Simulation summary

RhCu<sub>2</sub>Zn<sub>4</sub> (Cmmm) was studied in DFT-r2SCAN, where its hyperbolic window width equals 0.00 eV and its mean imaginary part of the interband dielectric function from 800 to 2500 nm equals 53.